InGaZnO4 (amorphous, low density, 5.53 g/cm³), O atom (of a hydroxyl; neighbours In at 2.15 Å (which has 6 O), In at 2.19 Å (6 O), In at 2.48 Å (6 O); H at 0.964 Å; 0.96 Å from the defect) at interstitial H (charge +1; as a hydroxyl; nearest metals In at 2.6 Å, Zn at 2.7 Å, In at 2.8 Å, Ga at 3.0 Å and In at 3.1 Å) | LAK on r2SCAN geometries (remark: such values missed their lab check; a learned potential made the glass) | quadrupole coupling C_Q of ¹⁷O -7.70 MHz | field-gradient asymmetry η 0.30